formula & method & remark & result \\
\hline
an O vacancy in amorphous In-Ga-Zn oxide (In:Ga:Zn = 3:1:1) & DD-PBE0 & a learned potential made the glass; not checked against measurements & inter-sample standard deviation of the long-range activation barrier for migration from the deepest site, charge state +2 0.29 eV \\
interstitial hydrogen in amorphous indium gallium zinc oxide (In:Ga:Zn = 3:1:2) & HSE06 (relaxed in HSE06) & a learned potential made the glass; the activation energy is too high, to judge by measurements & inter-sample standard deviation of the long-range activation barrier for migration from the deepest site, charge state +1 0.14 eV \\